Computed values

[DD-r2SCAN] monoclinic hafnium dioxide (P2_1/c, monoclinic), Nb-for-Hf substitution adjacent to an O monovacancy, O sublattice position coordinated by 4 Hf atoms, mean separation 2.20 Å, total spin magnetization 1 μB (charge state -2), 2 μB (charge state -3), metastable state of the -3 defect (remark: from an extrapolated curve; such values missed their lab check): reorganisation energy λ for q = -3, starting at the q = -2 equilibrium geometry = 0.79 eV, Huang–Rhys factor S for relaxation in charge state -3 from the geometry of charge state -2 = 22